Compound & Space group & System & Functional & Remark & Result \\
\hline
GeSi$_2$N$_4$ & #6 & point defect $\mathrm{Ce_{Si}}$ (site 1 of 4), substituted fraction x = 1/12 & PBEsol & - & lattice constant a 7.836 Å; lattice constant b 3.018 Å; lattice constant c 7.800 Å; mean distance from the doped site to its 4 nearest neighbours 2.150 Å; change in volume per atom 3.949 % \\
LuCrO$_3$(100) surface & #62 & 8.2 Å thick layer & PBEsol & not the ground state & electron affinity 3.62 eV \\
PtS$_2$ & #164 & atomically thin sheet, layer count 2 & HSE06 & - & ionization energy 6.07 eV \\
Ni3In2Sb2 & C2/m & (001) surface, 9.9 Å film & PBEsol & - & surface energy 0.79 J/m2 \\
FePd(11$\bar{2}$0) surface & #166 & 9.5 Å thick layer & PBE & - & mean distance to the nearest neighbour 2.580 Å; distance between the film's outermost nuclei 8.161 Å; shortest distance between two atoms 2.448 Å \\
HgZnO2 & P3m1 & (11-20) surface, 8.3 Å film & PBEsol & - & electron affinity 5.22 eV \\
Cd3SSe2 & Cm & Cl substituting for S (site 1 of 2), 1 in 6 & r²SCAN & - & lattice constant a 15.90 Å; lattice constant b 4.309 Å; lattice constant c 10.24 Å; mean distance from the doped site to its 4 nearest neighbours 2.815 Å; change in volume per atom 1.915 % \\
K$_2$PtC$_2$ & #164 & point defect $\mathrm{V_{Pt}}^{×}$, 30-atom cell, μ$_i$ = μ$_i$(pure element) & SCAN & doubtful: it includes the strain energy of another functional's geometry & formation energy 2.20 eV \\
MoSeTe & #186 & - & PBE & - & hole mass (harmonic mean over directions) 1.087 m_e \\
Mg$_4$Zn$_3$O$_7$ & #12 & - & SevenNet-l3i5 (machine-learned potential) & - & formation energy -2.10 eV/atom \\
PtNiGeSi(010) surface & #26 & 17.6 Å thick layer & PBEsol & - & work function 4.77 eV \\
ordered Hf$_{0.5}$Ti$_{0.5}$Si$_2$ & #22 & - & PET-MAD-S 1.6 (machine-learned potential) & - & lowest optical phonon at the zone centre (negative if imaginary) 154.7 cm⁻¹ \\